DFT results

crystal; symmetry; case; method; net atomic charge of Au from Bader analysis, defect charge state -1 [e]
rock-salt PbSe; Fm-3m, No. 225; point defect Au(Pb); r2SCAN+rVV10; -0.06